HSE06+D3 gives a 2D sheet of WSTe [Pm] (1L) a valence band maximum below the vacuum level of 5.28 eV. HSE06 hybrid DFT gives a Pd_{Ag} center in Ag2Hg7P8Br6 [C2/m] (1 out of 4) a theoretical largest E_g near the Fermi energy of 0.884 eV and a theoretical energy of the lowest unoccupied state relative to the highest occupied state of 0.000 eV. r2SCAN meta-GGA predicts that an O_{B} center (7-fold site) in α-rhombohedral B (1 out of 48) has a net spin magnetization integrated over the cell of 1 μB and a largest atomic spin magnetic moment of 0.198 μB. r2SCAN meta-GGA predicts that a neutral Zn_{Ni} center (site 1 of 2) in Ni6ZnSn [P-6m2] (periodic cell with 24 atoms) (remark: doubtful) has a spin polarisation in the vicinity of the Fermi level of -22.97 % and a net spin magnetization integrated over the cell of 2.258 μB.